Simulation summary

We ran DFT (LDA) on ideal β-cristobalite silica and found that its unit-cell edge length a is 7.385 Å, its theoretical density is 1.982 g/cm^3, its mean nearest-neighbour distance is 1.599 Å and its average distance d_avg from Si to the 4 nearest atoms is 1.599 Å. Experiment gives it a = 7.13 Å (high-cristobalite) and a density of 2.2 g/cm³ (β-cristobalite).

We ran PBE+D3(BJ) on a two-dimensional structure of vanadium disulfide (two layers, turned 180°, S over a hollow) and found that its unit-cell edge length a is 3.139 Å, its mean nearest-neighbour distance is 2.341 Å, its vertical distance between the top and bottom atoms is 8.674 Å and its center-to-center interlayer distance is 5.689 Å.

We ran PBE+D3(BJ) on a two-dimensional structure of Au1 In1 Se2 (two layers, parallel, Au over Se) and found that its unit-cell edge length a is 4.326 Å, its mean nearest-neighbour distance is 2.581 Å, its vertical distance between the top and bottom atoms is 10.54 Å and its center-to-center interlayer distance is 6.834 Å.

We ran PBE+D3(BJ) on a two-dimensional structure of tantalum disulfide (two layers, parallel, S over S) and found that its unit-cell edge length a is 3.307 Å, its mean nearest-neighbour distance is 2.469 Å, its vertical distance between the top and bottom atoms is 9.625 Å and its center-to-center interlayer distance is 6.486 Å.